Pb2WMoO8 (space group I-4, No. 82) by DFT-PBE → average electron effective mass 1.19 m0
PbMgSeTe (space group P3m1, No. 156), at a pressure of 1.5 GPa by DFT (LDA) → average electron effective mass 0.35 m0